[r²SCAN] Ca3BiSb in R-3: crystallographic density D_x = 3.91 g/cm3, energy relative to the most stable decomposition products = 82 meV atom⁻¹, atomization energy per atom = 3.27 eV per atom